## AuCuIn₂Te₄ (I4̄2m, #121)
HSE results
atomic volume: 32 A^3/atom

## AsPd₂SiSr (I4mm, #107)
SevenNet-0 (machine-learned potential) results
softest optical mode frequency at q = 0 (negative if unstable): 45.64 cm-1

## FeB-type TiSi (Pnma), +1% biaxial strain in the (001) plane
GGA-PBEsol results
softest optical mode frequency at q = 0 (negative if unstable): 171.4 cm-1

## CaMg₅P₄ (P3̄m1, #164)
HSE results
electron band mass: 0.39 m₀

## Al₂InN₇Sc₄ (R3m, #160)
GGA-PBEsol results
K_0: 218 GPa

## ordered Mg₀.₄Zn₀.₆S₀.₂Te₀.₈ (R3m, #160)
r2SCAN+rVV10+SOC results
formation energy: -0.7 eV atom⁻¹

## GeMoO₂ (R3̄m, #166), -1% uniaxial strain along [11-20]
HSE results
average electron speed at the Fermi level: 7.430 10⁵ m/s
energy relative to the unstrained structure: 1.246 meV per atom
uniaxial tensile stress (negative in compression): -3.107 GPa

## BaMn₂Sn₂ (I4/mmm, #139), +1.5% shear strain between [100] and [001]
GGA-PBEsol results
N(E) within ~0.2 eV of E_F: 0.374 states/eV per atom
largest on-site spin moment: 3.591 μB